Simulation summary

formula, space group, system, functional, remark, result
dissociation of adsorbed BHOC(CH3)(CHC(CH3)(O)) into acac* and BH* on Ir(111), -, acac: acetylacetonate, rev-vdW-DF2, this method missed its lab check, transition-state energy relative to the adsorbed reactant 0.70 eV
Ru(PF3) on Ru(0001) with 5.9 preadsorbed CO per nm², -, simulation cell of 1.02 nm² in the surface plane, optB88-vdW//rev-vdW-DF2, the same calculation in rev-vdW-DF2 missed its lab check on clean surfaces, "E_f (vs. Ru(s), HF(g), PH3(g), H2(g)) -1.62 eV"
Rh(EtCp)(chd)/purge/NH3/purge/H2/purge sequence for thermal ALD of Rh on Rh(111), -, "doses: 10 Pa for 2 s then 100 Pa for 10 s then 100 Pa for 10 s, with 5 s purges, chd: 1,3-cyclohexadiene", a mean-field microkinetic model on r2SCAN+rVV10//rev-vdW-DF2 (worse than guessing on published processes), "this model missed its lab check; the model has no sink for the precursor's carbon, so any that stays limits growth; the slab's lower magnetic state isn't used; self-limited growth", net areal density of Rh atoms added per cycle at 300 °C 2.7 atoms/nm²; net areal density of Rh atoms added per cycle at 400 °C 2.1 atoms/nm²
"freestanding (011)-oriented ZrO2 thin film 8 cation layers thick, cut from the ferroelectric orthorhombic Pca2_1 phase", -, "polarization along c, 1 NH2⁻ adsorbed on the positive surface and 1 H⁺ on the negative surface per 38 Å² cell", r2SCAN+rVV10, the same calculation in HSE06 missed its lab check; sensitive to the arrangement of H; the k-mesh can miss a band edge, ionisation energy from the bulk band edge (polarisation's positive face) 6.97 eV; bulk-referenced IP on the negative side of the polarization 6.12 eV
"antipolar orthorhombic (Pbca) ZrO2 with Ge on 12.5% of the cation sites, with the dopants filling adjacent cation planes in turn, normal to the polar phase's a axis", -, "Zr28Ge4O64 supercell, zero stress", GGA-PBEsol, not checked against measurements, "shortest axis of the pseudocubic unit cell 5.026 angstrom; middle pseudocubic lattice parameter 5.064 angstrom; max(apc, bpc, cpc) 5.191 angstrom"
Al2La, "Fd-3m, cubic", Al on La's site paired with one La vacancy, r2SCAN + transition-state theory with r2SCAN vibrations, this method missed its lab check on diffusion in compounds, "log₁₀ of the defect's own diffusivity (cm²/s, not multiplied by defect concentration) at 300 °C -15.3"
amorphous InGaZnO4 of low density (5.53 g/cm³), -, "O atom (bonded to 2 In, 1 Ga and 1 Zn; 2.66 Å from the defect) at an O vacancy (charge 0; the missing O was bonded to 1 In, 1 Ga and 2 Zn; nearest metals In at 1.9 Å, Zn at 2.0 Å, Zn at 2.2 Å, Ga at 2.3 Å and Zn at 3.6 Å)", r2SCAN meta-GGA, such values missed their lab check; a learned potential made the glass, ¹⁷O NMR quadrupolar coupling parameter C_Q 3.69 MHz; quadrupole asymmetry parameter η 0.50
isolated Ti⁰–Pd⁰ atom pair, -, "lowest state found, referenced to the free atoms", scalar-relativistic LDA, not checked against measurements, potential energy of interaction with the atoms 1.2 Å apart 38.74 eV; potential energy of interaction with the atoms 1.3 Å apart 21.75 eV; potential energy of interaction with the atoms 1.4 Å apart 11.11 eV; potential energy of interaction with the atoms 1.5 Å apart 4.613 eV; potential energy of interaction with the atoms 1.6 Å apart 0.708 eV; potential energy of interaction with the atoms 1.8 Å apart -2.918 eV
NiSi, Pnma, "free-standing 1.17 nm thick (010) film, 7 atomic layers, 300 K, current along [100]", RPBE on rescaled r2SCAN geometries, not checked against measurements, ballistic conductance per width G/W at -0.2 eV relative to the Fermi level 8.86 G₀/nm; ballistic conductance per width G/W at -0.1 eV relative to the Fermi level 9.21 G₀/nm; ballistic conductance per width G/W at +0.1 eV relative to the Fermi level 9.20 G₀/nm; ballistic conductance per width G/W at +0.2 eV relative to the Fermi level 8.76 G₀/nm
gaseous Hf(SH)4⁺, -, "doublet, cation of: tetrakis(sulfanyl)hafnium", ωB97X-D3(BJ), -, shortest centre–ligand Hf–S bond distance 2.370 angstrom; longest Hf–S distance from the central atom to a ligand 2.475 angstrom; minimum bond angle θ(S–Hf–S) 73 °; maximum S-Hf-S angle 120 °
"freestanding (010)-oriented HfO2 thin film 8 cation layers thick, cut from the ferroelectric orthorhombic Pca2_1 phase", -, "polar axis ∥ c, adsorbate-free", one-shot HSE06 on r2SCAN+rVV10 orbitals and geometries, not checked against measurements, "E_surf (mean of both faces) 1.93 J/m^2; ΔE vs. bulk monoclinic (P21/c) 468.9 meV per cation; polymorph energy of the bulk from which the slab was cut, measured from the monoclinic (P21/c) bulk 71.9 meV per cation"
In dangling bond (backed by two As and one O) with added OH near the interface of HfO2 on In-terminated InAs(001), -, "0.2 Å into the InAs from interface 1, its upper cation-terminated (001) face against HfO2", r2SCAN meta-GGA, "one site in one model; the site was built around H, so may be tight; a lower structure may be missing; the passivant also bonds to other atoms; a nearby site is lower; a lower state of another sort isn't counted; not checked against measurements", "passivation reaction energy (negative if exothermic) exchanging atoms with O2 molecules and H2 molecules (Fermi level at mid-gap of InAs) -2.84 eV; passivation reaction energy (negative if exothermic) from H2O, releasing 1/2 H2 (Fermi level at mid-gap of InAs) -0.36 eV"
"amorphous Si3N4, surface groups: 4.3 NH2/nm² + 4.3 NH/nm²", -, "reaction N-H* + HfI4 → N-HfI3* + HI, cell footprint 1.16 nm², gas pressure set to 10 Pa", transition-state theory on rev-vdW-DF2//r2SCAN+rVV10, this method missed its lab check on sticking probabilities; includes a surface proton's move; its edge-sharing tetrahedra may be unusually reactive; one patch of a glass that a learned potential made; the slab has a lower form, Arrhenius parameter Ea for the rate constant from the adsorbed state at 250 °C 0.92 eV; log10[k(250 °C)/s⁻¹] for the adsorbed precursor state reacting 2.9
MoO2I2/Mo(111), -, -, detailed balance with unit sticking on rev-vdW-DF2, "this method missed its lab check on binding energies; a bond is so stretched that an adsorbate may be little more than its pieces; some starts fell apart, so it may be short-lived", log10 of the desorption rate constant in s⁻¹ at 200 °C -58.4; log10 of the desorption rate constant in s⁻¹ at 300 °C -45.0; log10 of the desorption rate constant in s⁻¹ at 400 °C -35.6
gas-phase reaction GeCpCl3 → GeCpCl2 + Cl, -, -, r2SCAN-D4//PBE0-D3(BJ), -, "bond dissociation enthalpy, ΔH_298 370.3 kJ mol⁻¹"
aqueous-phase Si–Ge bond scission in the SiGe cluster model Si(GeH3)(OH)2-GeH3 by HF in the presence of HCl, -, "extra explicit H2O: 3, etchant: 1 mol/L, preassociated, mechanism: associative", LC-ωPBE-D3(BJ)/SMD//B3LYP-D4, this method missed its lab check, "G_rel of the reactant complex (RC) at 25 °C, with the infinitely separated reactants set to zero 19.6 kJ mol⁻¹; free energy of TS1 (Si–F formation with H transfer) relative to the isolated reactants at 25 °C 74.0 kJ mol⁻¹; Gibbs energy change from the separated reactants to the first intermediate (adduct) at 25 °C 69.2 kJ mol⁻¹; relative free energy of TS2 at 25 °C (Si-Ge cleavage, separated reactants taken as zero) 93.9 kJ mol⁻¹; Gibbs free energy change at 25 °C from the separated reactants to the second intermediate, with the bond broken and a new group bonded to the central atom 80.9 kJ mol⁻¹; Gibbs free energy change from the separated reactants to the product complex at 25 °C -87.5 kJ mol⁻¹"
ionizing collision of an electron with a free SiH3(OH) molecule producing SiH2(OH) + H⁺ + 2e, -, -, r2SCAN-D4//ωB97X-D3(BJ), not checked against measurements, thermochemical threshold at 0 K 17.33 eV
amorphous Ga-Zn-O with Ga:Zn = 1:1, -, "Zn atom (bonded to 3 O; to 4 O without the defect; 2.75 Å from the defect) at an O vacancy (charge 0; the missing O was bonded to 2 Ga and 2 Zn; nearest metals Ga at 1.4 Å, Ga at 1.6 Å, Zn at 2.3 Å, Zn at 2.8 Å and Zn at 2.9 Å)", r2SCAN meta-GGA, such values missed their lab check; a learned potential made the glass, ⁶⁷Zn C_Q 47.6 MHz; quadrupole asymmetry parameter η 0.43
clean RuAl(110) surface after uptake of 12.0 F atoms/nm², -, "removal of one surface atom as RuF5(g), lateral cell area of 1.00 nm²", r2SCAN+rVV10, "not checked against measurements; a rebuilt layer, which a real surface needn't reach; an upper bound; r2SCAN+rVV10's magnetism here may be an artefact", "ΔE_removal at the most favorable site found, with any ligands drawn from the surface 14.28 eV"
am-Al2O3 with a surface OH concentration of 7.2 per nm², -, "O atom (bonded to H and C, and to Al of the surface) of intact adsorbed EtOH, surface coverage 0.90 nm⁻²", HSE06 ΔSCF on r2SCAN+rVV10 geometries, "not checked against measurements; one small patch, and a learned potential made the glass; the surface is metastable, as it has a lower form", core-level O 1s binding-energy shift (relative to O bonded to H and C in gaseous EtOH) 0.97 eV
the reaction SiCl2N(CH3)2* → SiClN(CH3)2* + Cl* on Si-terminated MnP-type RhSi(011) (axes b < a < c), -, -, RPBE//rev-vdW-DF2, not checked against measurements, "energy change of the surface reaction, each species adsorbed on its own -0.54 eV"
Si2N2O, Cmc21, "Al on Si's site, charge +1, spin 1, about C1 symmetry, nucleus: Al with 1 O at 1.67 Å and 3 N at 1.79 to 1.90 Å, part of the defect, 1.88 Å from the atom with the most spin", PBEsol on HSE06 geometries, -, Voronoi spin population of the atom -0.004 electrons
adlayer of acac on Si-terminated CoSi2(111), -, "1.49 nm² cell, acac: acetylacetonate", rev-vdW-DF2, not checked against measurements; the surface itself rearranges; the thin slab's top layer has slid, "average formation energy per adsorbate at a coverage of 4.7 nm⁻², relative to gas-phase CH4, H2O and H2 4.74 eV; average formation energy per adsorbate at a coverage of 5.4 nm⁻², relative to gas-phase CH4, H2O and H2 5.01 eV"
gas-phase reaction of Al(CH3)2Cl with HN(CH3)2 to form Al(N(CH3)2)(CH3)2 by proton transfer and HCl elimination, -, -, collision-limit rate theory on CCSD(T)//ωB97X-D3(BJ), "the same calculation in ωB97M-V missed its lab check on rates; no saddle was found, and the real rate may be far lower; the pair may be trapped as a complex", decadic logarithm of an upper limit on the reaction rate constant in cm³ per molecule per second at 100 °C in the high-pressure limit -21.0; decadic logarithm of an upper limit on the reaction rate constant in cm³ per molecule per second at 200 °C in the high-pressure limit -18.9; decadic logarithm of an upper limit on the reaction rate constant in cm³ per molecule per second at 300 °C in the high-pressure limit -17.4; decadic logarithm of an upper limit on the reaction rate constant in cm³ per molecule per second at 400 °C in the high-pressure limit -16.4
gas-phase reaction (CH3)3CNH2 → CH3C(CH3)NH2 + CH3, -, -, ωB97M-V//PBE0-D3(BJ), -, reaction enthalpy ΔrH at T = 298 K 341.6 kJ mol⁻¹
DB_As + F (As back-bonded to 2 Ga and 1 In) near the Al2O3/In0.5Ga0.5As(110) interface, -, 1.0 Å inside In0.5Ga0.5As from its lower (110) interface with Al2O3 (interface 2), r2SCAN meta-GGA, "one site in one model; the site was built around H, so may be tight; a lower structure may be missing; the passivant doesn't stay bonded at the defect; the defect moves or rebonds away from this site; not checked against measurements", binding energy relative to an isolated F atom with the Fermi level at midgap of In0.5Ga0.5As (positive = bound) 3.43 eV; energy cost of removing the bound F as a free atom with EF at the conduction band edge of In0.5Ga0.5As 3.52 eV
Si (silicon), -, substitutional K impurity, HSE06 hybrid DFT, -, "ZPL energy for electron capture by the +1 charge state 0.68 eV; Franck-Condon shift dFC for capture of an electron by a center of charge +1 0.17 eV; average phonon energy for electron capture in charge state +1 30 meV; classical CC-diagram barrier to nonradiative electron trapping by a defect of charge +1 0.40 eV; Eem (radiative e⁻ capture, initial charge +1) 0.52 eV; spectral width of the emission at T = 300 K (e⁻ capture, initial q = +1) 0.23 eV"
"isolated Na atom on substrate-free 1H-NbS2 single layer with a through-thickness S divacancy, one S atom missing from each face at the same lateral site", -, -, rev-vdW-DF2, not checked against measurements; a trap on the path costs more to leave, "Eb for penetration through the sheet, from the landing site 2.95 eV"
nickel diffusion along the Σ5 (210)[001] symmetric tilt grain boundary in fcc aluminum, -, -, RPBE, the same calculation in r2SCAN missed its lab check, "ΔE_sub of Ni relative to the most stable Ni state there 0.25 eV; relative energy of the substitutional Ni–vacancy pair on Al sites, referenced to the most stable Ni state there 0.48 eV; energy difference between the Ni interstitial or interstitialcy and the most stable state of Ni there 0.00 eV"
GaN (gallium nitride), -, "interstitial Ti, charge +1, spin 3/2, about C3v symmetry, nucleus: Ga with 4 N at 1.92 to 1.95 Å, 4.08 Å from the atom with the most spin, mean of 3 alike", PBEsol on HSE06 geometries, the ground state is unsure, ⁶⁹Ga quadrupole coupling constant 4.73 MHz; Voronoi spin population of the atom 0.010 electrons
gaseous Ta(NtBu)Br3, -, name: tribromo(tert-butylimido)tantalum, binary-encounter-Bethe (BEB) theory on Hartree-Fock orbitals with an ωB97M-V threshold, not checked against measurements; Hartree-Fock's electronic state may differ from DFT's, total EI cross section (10 eV) 0.155 Å²; total EI cross section (12 eV) 0.837 Å²; total EI cross section (15 eV) 3.92 Å²; total EI cross section (20 eV) 10.6 Å²; total EI cross section (30 eV) 19.3 Å²; total EI cross section (50 eV) 26.1 Å²
"aqueous cleavage of the Si-O bond of Si(CH3)-O at a corner of the cage Si4O6, whose other corners bear H (a cluster model of a low-k organosilicate) by water (helped by H3PO4)", -, "microsolvated by 3 extra waters, 1 mol/L etchant, associative route, not the most favorable path found", ωB97M-V/SMD//B3LYP-D4, this method missed its lab check, "effective activation Gibbs energy at 25 °C (maximum rise above the lowest preceding minimum, reactants included) 77.0 kJ mol⁻¹"